Simulation summary

According to PET-OMAD-S (machine-learned potential), HfZr2CN2 [P3m1] has a mean atomic volume of 12 Å3/atom. At the PBEsol level, a two-dimensional structure of VZrSe₄ (strained +3.6% along both in-plane axes) shows a total magnetic moment per atom of 0.2 μB per atom.